| Crystal | Symmetry | Functional | Remark | Formation energy [eV/atom] |
|---|---|---|---|---|
| Sr2Ag2AsPO8 | Amm2 | PBEsol+D3(BJ) | - | -2.0 |
| cesium thallium gallium selenide Cs2TlGaSe6 | #8 | DFT (PBEsol) | - | -0.5 |
| BaIr2Sn2 | I4/mmm | r2SCAN+rVV10 | - | -0.5 |
| TaRuAl intermetallic | #107 | r2SCAN meta-GGA | - | -0.5 |
| CaTiCu2 intermetallic | #123 | MS-PBEl | doubtful: it includes the strain energy of another functional's geometry | 0.0 |
| BaCaTiSnO6 | #216 | DFT (PBEsol) | - | -2.7 |
| Y2Ag3 intermetallic | #139 | rev-vdW-DF2 | - | -0.3 |
| Mo3S5Te | #157 | DFT-LDA | - | -0.7 |
| rubidium silver telluride Rb3AgTe | #176 | HSE06 hybrid DFT | - | -0.6 |
| CrRh2 | Immm | MACE-MPA-0 (machine-learned potential) | not the ground state | 0.0 |
| BaPbPtO3 | C2/m | r2SCAN meta-GGA | - | -1.5 |
| Zr2Ti2GeSi | #99 | rVV10 | - | -0.7 |
| MoNbCN | #11 | r2SCAN+D3(BJ)-ATM | - | -0.6 |
| MgPb3Sn2Te6 | P3m1 | DFT (PBEsol) | - | -0.4 |
| Ga6P3SbAs2 | #8 | r2SCAN+D3(BJ)-ATM | - | -0.4 |
| Au2GeSe3 | #44 | DFT-LDA | - | 0.0 |
| NbPdGa intermetallic | #107 | DFT (PBEsol) | - | -0.5 |
| Y2RuNiZn intermetallic | #44 | PET-OMat-S (machine-learned potential) | - | -0.4 |
| copper indium gallium selenide CuInGa4Se8 | #111 | DFT (PBEsol) | - | -0.5 |
| calcium cadmium oxide CaCd3O4 | #221 | RPA@r2SCAN | - | -1.8 |
| LaYGa2Al2 intermetallic | #164 | HSE06 hybrid DFT | doubtful: it includes the strain energy of another functional's geometry | -0.7 |
| Sn2AsPS6 | #146 | DFT (PBEsol) | doubtful: it includes the strain energy of another functional's geometry | -0.2 |
| sodium magnesium phosphide NaMgP | #187 | PET-OMAD-S (machine-learned potential) | - | -0.4 |
| barium lanthanum ruthenium oxide Ba2LaRuO6 | #2 | MS-B86bl | not the ground state | -2.3 |